Task: estimate the SOGGA11 result for cubic BaCuSi [P2<sub>1</sub>3].
Answer: density of states N(E) averaged over approximately E<sub>F</sub> ± 0.4 eV 0.549 states/eV per atom

Q: What does DFT-r2SCAN give for the neutral Te vacancy (next to 1 Hf and 2 Ti) in a sheet of Hf<sub>2</sub>TiSe<sub>2</sub>Te<sub>4</sub> (27-atom cell)?
A: The density of states N(E) averaged over approximately E<sub>F</sub> ± 0.4 eV is 0.373 states/eV per atom.

Task: estimate the DFT (LDA) result for the neutral Br vacancy (next to 1 Sc) in rhombohedral KNa<sub>2</sub>ScBr<sub>6</sub> [R3] (40-atom cell, from the pure elements) (remark: doubtful: it includes the strain energy of another functional's geometry).
Answer: formation enthalpy 3.77 eV

Q: What does SG4 give for monoclinic Pd<sub>7</sub>ZnAs<sub>2</sub>Te<sub>2</sub> [C2/m]?
A: The density of states N(E) averaged over approximately E<sub>F</sub> ± 0.4 eV is 0.452 states/eV per atom.